crystal, system, theory, remark, Cu 2p XPS chemical shift vs. Cu on the Al site (q = -2) [eV]
sapphire (aluminum oxide), "Mg-Cu pair (Mg_{Al}–Cuᵢ), charge 0, atom: Cu with 6 O at 2.08 Å, 1 Mg at 2.15 Å and 1 Al at 2.19 Å, part of the defect", PBEsol ΔSCF on r²SCAN geometries, "such values missed their lab check, which had only other elements", 2.17